crystal	symmetry	case	method	result	measured
bcc iron (001) surface	Im3̄m, #229	9.8 Å slab	MEAM (force field)	surface energy 2.5 J/m2	Fe (Im-3m): mean surface energy 1.95 J/m² (in ultra high vacuum or helium)
low quartz (silicon dioxide)	-	-	PBEsol	mean electronic relative permittivity 2.481; long-wavelength refractive index (mean over directions) 1.575; birefringence (extraordinary less ordinary index) 0.010	electronic permittivity 2.4 (α-quartz), refractive index 1.553 (quartz, at 589.3 nm, 293 K), size of the birefringence 0.009 (quartz (amethyst), single crystal)
monoclinic Sn₃S₂Se₄	Cm, #8	I incorporated on the S sublattice (site 1 of 2), 1 of 6 replaced	PET-MAD-S 1.6+D3(BJ) (machine-learned potential)	substitution energy -0.1 eV	-
rhombohedral ordered Hf₀.₈Zr₀.₂C	R3̄m, #166	neutral vacant C site (site 1 of 3), simulation box of 30 atoms	PBE	mean outward shift of the defect site's first shell of neighbours 0.104 Å; largest shift of a host atom 0.107 Å	-
orthorhombic ordered Hf₀.₂₅Zr₀.₂₅Ti₀.₅O₂ (100) surface	Imm2, #44	10.1 Å slab	PBEsol	ionization energy 7.1 eV	-
trigonal Zn₃SeTe₂ (112̄0) surface	P3m1, #156	8.4 Å slab	PBEsol	surface energy 0.3 J/m2	-
AlGa2B3N6	Cm	-	PBEsol	bulk modulus 248 GPa	-
orthorhombic TiTaSi₂	Immm, #71	-	PBEsol	density of states within about 0.2 eV of the Fermi level 0.482 states/eV per atom; mean Fermi velocity 5.463 10⁵ m/s	-